Simulation summary

Q: What does DFT (r2SCAN) give for Re solute at the Σ5(210)[001] STGB in bcc Mo (A = 0.89 nm² per solute) (remark: this method missed its lab check)?
A: The E_seg,min (from a bulk Mo substitutional site, negative if bound) is -0.31 eV.